α-cristobalite SiO₂, uniaxial strain ∥ [110]: +1%; DFT-PBEsol; average transverse strain: 0.077 %
HfZr₂NbN₄ (R3m), uniaxial strain ∥ [0001]: +1.5%; DFT-PBEsol; average transverse strain: -0.467 %